Simulation summary

* tetragonal CuNi2Sc2 (space group P4/mbm, no. 127): DFT-r2SCAN density of states at the Fermi energy 0.68 per eV per atom
* SmPtGe2 (space group Immm): DFT-r2SCAN density of states at the Fermi energy 0.28 per eV per atom
* orthorhombic N3Nb2 (space group Pnma, no. 62): DFT-r2SCAN density of states at the Fermi energy 0.24 per eV per atom
* orthorhombic AgBa2Cu (space group Amm2, no. 38): DFT-r2SCAN density of states at the Fermi energy 0.75 per eV per atom